DFT results

rhombohedral ordered In0.5Al0.5N in R3m, rhombohedral, at 1 gigapascals by PBEsol => calculated smallest direct gap 0.849 eV [experiment: In0.5Al0.5N (alloy, wurtzite, P63mc): optical gap = 2.56 eV (film, sputtered on sapphire, degenerate n-type 10^20-10^21 cm-3, Burstein-Moss shifted)]
trigonal ScGe2SbTe5 in P3m1, trigonal by GLLB-SC => calculated smallest direct gap 0.783 eV
trigonal ordered Cd0.5Mg0.5S0.5Te0.5 in P3m1, trigonal by PBEsol => calculated smallest direct gap 0.574 eV
orthorhombic ordered Ge0.5Si0.5O2 in C2221, orthorhombic by HSE06@PBE => calculated smallest direct gap 6.181 eV
trigonal ordered In0.75Ga0.25Se in P3m1, trigonal, -1% strain applied along the [11-20] axis by HSE06@PBE => calculated smallest direct gap 1.024 eV
defect chalcopyrite CdGa2Se4, (001)-plane biaxial strain: -3% by PBEsol => calculated smallest direct gap 1.287 eV [experiment: unstrained CdGa2Se4 (I-4): smallest direct gap = 2.43 eV (optical absorption)]
AlB3N4 in Pmm2, at 4.5 GPa by HSE06@PBE => calculated smallest direct gap 4.337 eV
Ba3AsPO8 in R3m, +4.5% uniaxial strain along [0001] by PBEsol+D3 => calculated smallest direct gap 4.359 eV